Calculated properties

With DFT (r2SCAN), we obtain for the K–H complex (K_Sn–H_i) in alpha-SnO (charge 0, C1 but nearly Cs symmetry, local vibrational mode: the 2nd highest of 3, a bend or wag of H across its bond to O) (remark: the structure may be metastable in r2SCAN) a share of the mode's kinetic energy (on the defect's H) of 0.99 and an angle of the motion from the c axis (for the defect's H) of 89 degrees. Calculations on an O atom (bonded to 4 Ga; to 3 Ga without the defect; 2.71 Å from the defect) at interstitial H (charge -1; as H on metal; nearest metals Ga at 1.5 Å, Ga at 2.6 Å, Ga at 2.6 Å, In at 2.9 Å and Zn at 3.2 Å) in amorphous In-Ga-Zn oxide (In:Ga:Zn = 1:4:1) with HSE06 on r²SCAN geometries (remark: such values missed their lab check; a learned potential made the glass; usually not the lowest form at this charge; includes a lasting rearrangement of the glass) yield a quadrupole coupling C_Q of ¹⁷O of 2.08 MHz. With DFT-PBEsol, we obtain for a single W atom adsorbed on a pseudomorphic Pt bilayer on Ru(0001) (remark: not checked against measurements; the adatom is metastable, as it's lower once it enters or rearranges the surface; the added element's arrangement is assumed) a hopping diffusion barrier in the easiest direction of 0.156 eV. Calculations on the reaction O-Ta(NMe2)4* + H2S → O-Ta(NMe2)3(SH)* + HNMe2 (co-reactant's ligand exchange; following O-H* + Ta(NMe2)5 → O-Ta(NMe2)4* + HNMe2; the grafted Ta is bonded to one O of the surface) on (101) face of α-cristobalite (SiO2) bearing 4.9 single silanols (≡Si–OH) per square nanometre (slab area 1.63 nm² per cell) with transition-state theory on rev-vdW-DF2//r²SCAN+rVV10 (remark: r2SCAN+rVV10 missed its lab check on barriers; a lower path may exist) yield a log10 of the rate of crossing the barrier in s⁻¹ (from the gas at 1 Torr, per free site, 200 °C) of 4.7, a log10 of the rate of crossing the barrier in s⁻¹ (from the gas at 1 Torr, per free site, 300 °C) of 4.2, a log10 of the rate of crossing the barrier in s⁻¹ (from the gas at 1 Torr, per free site, 400 °C) of 3.9, a log10 of the rate constant of crossing the barrier in s⁻¹ (from the adsorbed state, 100 °C) of 10.4, a log10 of the rate constant of crossing the barrier in s⁻¹ (from the adsorbed state, 200 °C) of 10.6 and a log10 of the rate constant of crossing the barrier in s⁻¹ (from the adsorbed state, 300 °C) of 10.7. Calculations on the etch step (*N)Si(OH)3 + H2O(g) + H2O(g) → *NH + H2O(g) + Si(OH)4(g) (H2O breaking the last Si-N back bond, with a second H2O as the proton's relay; once the site has reacted with 2 H2O) on β-Si3N4(0001) with NH2 and NH coverages of 6.0 and 6.0 nm⁻² (supercell cross-section 1.50 nm²) with r²SCAN+rVV10 yield a change in the cell's outward dipole (after the step, with any gaseous product gone, from the surface before the step) of 0.30 e Å. Calculations on RuO4* → RuO3* + O* on H-precovered, Al-terminated RuAl(100) (16.7 H/nm²) (cell cross-section 1.07 nm^2) with harmonic transition-state theory on rev-vdW-DF2 (remark: this method missed its lab check on clean surfaces' barriers; the saddle has no imaginary mode on a rigid slab; the surface itself rearranges; the layer rearranges into a higher form than its reference, and a lower one may exist; may be too fast, as any rise to the separated fragments isn't counted) yield a log10 of the reaction probability per collision from the gas (300 °C, if the layer doesn't block it) of 0.0. With DFT (r2SCAN), we obtain for Cd on Ga's site next to S on N's site in wurtzite GaN (space group P63mc) (charge 0) (remark: such values missed their lab check) an initial-state N 1s binding-energy shift from the perfect crystal (one atom 2.6 Å from the defect's centre) of -0.58 eV, an initial-state N 1s binding-energy shift from the perfect crystal (mean over 2 atoms 2.7 Å from the defect's centre) of -0.54 eV, an initial-state N 1s binding-energy shift from the perfect crystal (one atom 3.9 Å from the defect's centre) of 0.11 eV, an initial-state N 1s binding-energy shift from the perfect crystal (one atom 4.0 Å from the defect's centre) of 0.11 eV and an initial-state N 1s binding-energy shift from the perfect crystal (mean over 2 atoms 4.2 Å from the defect's centre) of 0.11 eV. With HSE06 ΔSCF on r²SCAN geometries, we obtain for a Ga atom (with a share of the trapped electrons; neighbours O at 1.84, 1.97 and 2.02 Å; nearest metal Zn at 2.33 Å; 2.67 Å from the defect) at interstitial H (charge -1; as a hydroxyl; nearest metals Zn at 2.4 Å, Zn at 2.4 Å, Zn at 2.5 Å, Zn at 2.6 Å and Ga at 2.7 Å) in amorphous Ga-Zn oxide (Ga:Zn = 1:1) (remark: not checked against measurements; a learned potential made the glass; metals trap two of the electrons; includes a lasting rearrangement of the glass; without the cell's charged background, about 0.2 eV higher per unit of positive charge) a core-level Ga 2p binding-energy shift (relative to its element's mean in the defect-free film) of -0.89 eV. With r²SCAN molecular dynamics, we obtain for the recoil ejection of OH from the surface of initially bare amorphous HfO2, then with 0.8 HBr per nm² added (8.44 eV of recoil energy imparted along the outward normal to the entire OH moiety, attached via 2 O–Hf bonds with its O lying 1.17 Å beneath the topmost atom, 1.19 nm² simulation cell, 0 K, single run) (remark: a learned potential made the glass) a gain in potential energy (at 5.62 fs) of 1.07 eV, a gain in potential energy (at 11.84 fs) of 2.77 eV, a gain in potential energy (at 17.74 fs) of 3.94 eV, a gain in potential energy (at 25.74 fs) of 4.86 eV, a gain in potential energy (at 36.02 fs) of 5.46 eV and a gain in potential energy (at 47.8 fs) of 6.13 eV. With r²SCAN ΔSCF on r²SCAN+rVV10 geometries, we obtain for a C atom (bonded to 3 H and N; one of 2 alike) of intact adsorbed SiH3(NMe2) on pristine MgO (100) facet (0.71 nm⁻² coverage) (remark: its lab check passed, but had no case like this) a core-level C 1s binding energy (from the vacuum level of the adsorbate-free surface, calibrated to one measured line) of 290.01 eV. Calculations on C on O's site with added H near the interface of amorphous SiO2 on amorphous InGaZnO4 (model 2) (within non-crystalline InGaZnO4, 3.7 Å from interface no. 1) with hybrid DFT (HSE06) (remark: one site in one model; this method missed its lab check) yield an isotropic C-13 hyperfine coupling of the atom with the most spin (charge state +2) of 44.0 MHz. Calculations on a Si dangling bond (backed by three C) with Sb in place of the Si near the interface of nitrided SiO2 on the polar faces of 4H-SiC (4H-SiC (0001) Si-face/SiO2 after nitridation, interface 1, 0.7 Å into the 4H-SiC) with TASK (remark: one site in one model; shallow levels aren't counted) yield a stable charge across the gap of 4H-SiC of 0.00 e. With PBEsol on rescaled r²SCAN geometries, we obtain for a free-standing 0.93 nm diameter [001] nanowire of PdSi (space group Pnma) (28 atoms per repeat, as Pd14Si14) (remark: partly reconstructed from the ideal cut) a density of states at the Fermi level of 0.221 states/(eV atom). With optB88-vdW//rev-vdW-DF2, we obtain for the reaction SiH3N(CH3)2* → SiH2N(CH3)2* + H* on Si-terminated tetragonal WSi2(112) precovered with 14.5 F per nm² (1.24 nm² cell) (remark: the same calculation in rev-vdW-DF2 missed its lab check on clean surfaces' barriers; the layer has a lower arrangement that the search missed; the surface itself rearranges; the layer rearranges into a higher form than its reference, and a lower one may exist; may include a further rebuilding of the surface; any barrier to entering the layer is left out) an energy of the transition state relative to the gas-phase reactant of 0.17 eV. Calculations on the Σ5 (310) symmetric tilt grain boundary about the [001] axis in L12 Al3Sc, with Ni substituting for Sc (0.95 at/nm² of solute) with PBEsol + Landauer transport (remark: the same calculation in r2SCAN missed its lab check on pure metals' clean boundaries; may not be converged) yield a specific resistance added to the clean boundary's of 0.3 fΩ m², a specific resistance of 2.06 fΩ m², a mean electron reflection probability of 54.5 % and a Landauer conductance per area of 0.2646 ×10¹⁵ S/m². Calculations on deposition of rhodium on Rh(211) by thermal ALD cycles of cyclopentadienyl(1,5-cyclooctadiene)rhodium/O2/H2 (doses: 10 Pa for 2 s then 100 Pa for 10 s then 100 Pa for 10 s, with 5 s purges, cod: 1,5-cyclooctadiene) with a mean-field microkinetic model on optB88-vdW//rev-vdW-DF2 (worse than guessing on published processes) (remark: this model missed its lab check; every site acts as a step edge in the model; the precursor already loosens a ligand as it lands; the model has no sink for the precursor's carbon, so any that stays limits growth; saturation is unsure, as dense layers rebuild the surface; no growth of Rh; that may be false, as this functional puts deposition too far uphill) yield a net Rh growth per cycle (100 °C) of 0.00 atoms/nm². With LAK with a full core hole on r²SCAN geometries, we obtain for an O atom (of a hydroxyl; neighbours In at 2.14 Å (which has 5 O), In at 2.37 Å (6 O), In at 2.43 Å (5 O); H at 0.986 Å; 0.99 Å from the defect) at interstitial H (charge +1; as a hydroxyl; nearest metals In at 2.5 Å, In at 2.6 Å, In at 2.8 Å, In at 2.9 Å and Ga at 3.1 Å) in amorphous In-Ga-Zn oxide (In:Ga:Zn = 2:3:1) (1 eV broadening, energy scale calibrated to ZnO's measured peak) (remark: such values missed their lab check; a learned potential made the glass) an onset of the O K-edge absorption (where the cross-section reaches 0.25 Mb) of 533.31 eV, a centroid of the O K-edge absorption (over 528 to 548 eV) of 538.87 eV, a peak energy of the O K-edge absorption (1st of 2 peaks) of 536.9 eV and a peak energy of the O K-edge absorption (2nd of 2 peaks) of 540.8 eV. Calculations on an In atom (bonded to 6 O; 2.57 Å from the defect) at interstitial H (charge +1; as a hydroxyl; nearest metals Zn at 2.3 Å, Zn at 2.3 Å, In at 2.5 Å, In at 2.6 Å and In at 2.7 Å) in amorphous In-Zn oxide (In:Zn = 5:1) with HSE06 on r²SCAN geometries (remark: such values missed their lab check, which had only other elements; a learned potential made the glass) yield a quadrupole coupling C_Q of ¹¹⁵In of -245 MHz. Calculations on interstitial H in amorphous In-Ga-Sn oxide (In:Ga:Sn = 4:1:1) (mean over sites) with HSE06 (relaxed in HSE06) (remark: a learned potential made the glass; not checked against measurements; leaves out levels buried in the valence band, so may be too shallow; some of its traps are shallow in r2SCAN, and may ionise in a larger cell) yield a filled Kohn-Sham defect level relative to the conduction band minimum (charge -1, as a hydroxyl beside two trapped electrons) of -0.87 eV. With rev-vdW-DF2, we obtain for an ordered monolayer of the thiol C2H6S (R-SH → RS* + ½ H2, R = ethyl) on bare Al(111) (remark: this kind of calculation missed its lab check) a packing density with the lowest energy per molecule (out of 3.63, 4.15 and 4.84) of 3.63 molecules/nm². Calculations on the etch reaction SnF4(s) + PEt3(g) → SnF4(PEt3)(g) of SnF4 bulk phase (space group I4/mmm) with rev-vdW-DF2//r²SCAN+rVV10 (remark: only r2SCAN+rVV10 has a lab check's verdict) yield an overall reaction energy per atom removed of -0.07 eV. With DFT (r2SCAN), we obtain for Co_Mo substitution at the coincidence-site-lattice interface between tetragonal MoSi2(110) and β-Si3N4(0001) (0.53 nm² of interface per solute atom, surface cell ratio 3:1, relative rotation 29.9°, residual Si3N4 strain 3.1% / 2.8%) (remark: not checked against measurements; an idealized interface, with no sites tried inside the Si3N4; the fracture surfaces are metastable; includes a transfer of charge that parted faces wouldn't have) a free-surface segregation energy from a substitutional site in bulk MoSi2 (negative if bound) (solute on the Si3N4 fracture surface) of 0.00 eV. Calculations on an O atom (bonded to 2 Ga and 1 Zn; 2.96 Å from the defect) at an O vacancy holding two H (charge +2; as one H on metal and a hydroxyl; the missing O was bonded to 2 Ga and 2 Zn; nearest metals Ga at 1.9 Å, Zn at 1.9 Å, Ga at 2.4 Å, Zn at 2.5 Å and Zn at 3.3 Å) in amorphous Ga-Zn mixed oxide with a molar Ga-to-Zn ratio of 2:1 with LAK on r²SCAN geometries (remark: such values missed their lab check; a learned potential made the glass) yield a quadrupole coupling C_Q of ¹⁷O of -5.04 MHz. Calculations on silicon on the hafnium site near the interface of a-HfO2 on a-SiO2 (d = 0.3 Å from interface 2 into a-HfO2, local coordination 7 × O) with hybrid DFT (HSE06) (remark: one site in one model; a metastable level; the glass itself may hold the carrier; not converged with the cell's size; this method missed its lab check) yield a vertical level above valence band of amorphous HfO2 (charge -1 to 0) of 4.16 eV, a relaxation energy after the vertical transition (charge -1 to 0) of 1.16 eV and a mass-weighted displacement ΔQ between the charge states (0/-1) of 5.0 amu^½ Å. Calculations on the gas-phase formation of NbH4F and SiH3F from NbH3F2 and SiH4 via ligand exchange with PW6B95-D3(BJ)//ωB97X-D3(BJ) (remark: not checked against measurements; the saddle lies below the separated products) yield an activation enthalpy at 298 K (from separated reactants, singlet path) of 75.2 kJ/mol. With DD-RSH-CAM, we obtain for Bi on Al's site in luzonite-type Ga3AlAs4 (an ordered alloy) (remark: spin-orbit coupling matters here, and is left out) a transition level above valence band (+2/+1) of 0.53 eV, a transition level below conduction band (+2/+1) of 1.36 eV, a transition level above valence band (+1/0) of 1.01 eV and a transition level below conduction band (+1/0) of 0.88 eV. Calculations on substitutional Cr on the Zn site (Cr_Zn) in O1 Zn1 (net magnetization 2 μB (q = +2), 3 μB (q = +1)) with hybrid DFT (HSE06) (remark: such barriers missed their lab check, and real ones can be far lower) yield a classical capture barrier from the configuration-coordinate curves (hole capture at charge +1) of 0.01 eV. With binary-encounter-Bethe (BEB) theory on Hartree-Fock orbitals with an ωB97M-V threshold, we obtain for gaseous Cr(OAc)3 (name: tris(acetato)chromium) (remark: not checked against measurements) an electron-impact ionization rate coefficient (Maxwellian electrons, kT = 2 eV) of 1.4e-16 m³/s, an electron-impact ionization rate coefficient (Maxwellian electrons, kT = 3 eV) of 1.7e-15 m³/s, an electron-impact ionization rate coefficient (Maxwellian electrons, kT = 5 eV) of 1.6e-14 m³/s and an electron-impact ionization rate coefficient (Maxwellian electrons, kT = 10 eV) of 1.1e-13 m³/s. With DFT (r2SCAN), we obtain for the V_N–O complex in Al1 N1 Ti2 (space group P6_3/mmc, No. 194) (O neighboring 6 Ti, incl. N vacancy formation, μ_O from O2(g), μ_N from pure N) (remark: not checked against measurements) a solution energy (without zero-point energy) of -1.25 eV and a solution energy (with zero-point energy) of -1.21 eV. Calculations on Fe replacing Dy in cubic dysprosium(III) oxide (substitutional site 8a, coordination number 6 with O ligands, mean bond length at the site 2.28 Å) with r²SCAN with HSE06 band edges (remark: less sure for a partly filled d or f shell; a charge may not be stable; the host's gap may be too narrow; this method missed its lab check) yield a transition level above valence band (-1/-2) of 5.30 eV and a transition level below conduction band (-1/-2) of 0.16 eV. With hybrid DFT (HSE06), we obtain for F on O's site next to Ge on Y's site in cubic Y2O3 (space group Ia-3) (in its lowest form at each charge) (remark: not checked against measurements) a change in formation energy at a hydrostatic volume change of -1.5% (charge +2, Fermi level at the valence band top) of -126 meV, a change in formation energy at a hydrostatic volume change of +1.5% (charge +2, Fermi level at the valence band top) of 107 meV, a change in formation energy at -2% biaxial strain in the (001) plane in the most favourable orientation (charge +2, Fermi level at the valence band top) of -161 meV, a change in formation energy at +2% biaxial strain in the (001) plane in the most favourable orientation (charge +2, Fermi level at the valence band top) of 179 meV, a change in formation energy at -1% strain under uniaxial stress along [110] in the most favourable orientation (charge +2, Fermi level at the valence band top) of -38 meV and a change in formation energy at +1% strain under uniaxial stress along [110] in the most favourable orientation (charge +2, Fermi level at the valence band top) of 18 meV. With DFT (r2SCAN), we obtain for an O atom (bonded to 3 In and 1 Ga; 2.79 Å from the defect) at an O vacancy holding one H (charge -1; as H on metal; the missing O was bonded to 2 In and 2 Ga; nearest metals In at 1.9 Å, Ga at 2.1 Å, In at 2.2 Å, Ga at 2.3 Å and Ga at 3.4 Å) in amorphous In-Ga mixed oxide with a molar In-to-Ga ratio of 2:1 (remark: such values missed their lab check; a learned potential made the glass; it may ionize in a larger cell; metals trap two of the electrons, and in HSE06 such forms are almost never as stable as charge +1; includes a lasting rearrangement of the glass) a quadrupole coupling C_Q of ¹⁷O of 3.03 MHz and a field-gradient asymmetry η of 0.80.